First-principles data

Q: What does PBEsol give for the band of the Si-N stretch of N bonded to two C, Hf and Si (mixed with the skeletal bend at N bonded to two C, Hf and Si; one mode per cell) at the reacting site after the step Hf(NEtMe)4 → Hf(NEtMe)3* + NEtMe* on bare Si(100), with buckled dimers (p(2×2)) (1.2 nm² cell) (remark: not checked against measurements; the product may have lower forms; rough, from few k-points)?
A: The absolute IR intensity A per cell (E ∥ surface, both directions summed) is 32 km/mol.

Task: estimate the r²SCAN+rVV10 result for the band of the Si-O stretch of OH bonded to Si (mixed with the motion of the slab's own bonds; the lower in wavenumber of 2 such; one mode per cell) at the reacting site before the step O-H* + Si2Cl6 → O-Si(SiCl3)Cl2* + HCl (SiCl3 = trichlorosilyl) on amorphous SiO₂ with a surface OH density of 4.1 nm⁻² (1.5 nm² supercell) (remark: not checked against measurements; one small patch, and a learned potential made the glass; less sure, as it couples to atoms that were held).
Answer: out-of-plane IR intensity per cell 10 km/mol